At the LAK on r2SCAN geometries level, a Zn atom (neighbours O at 1.95, 2.01 and 2.04 Å; H at 1.59 Å; nearest metal Zn at 2.71 Å; 1.59 Å from the defect) at interstitial H (charge -1; as H on metal; nearest metals Zn at 1.6 Å, Zn at 2.0 Å, In at 2.7 Å, Ga at 2.8 Å and Zn at 3.1 Å) in amorphous InGaZnO4 (cooled at 270 K/ps) (remark: such values missed their lab check; a learned potential made the glass; usually not the lowest form at this charge; includes a lasting rearrangement of the glass) shows a ⁶⁷Zn NQCC (C_Q) of -21.6 MHz and a quadrupolar asymmetry parameter η_Q of 0.65.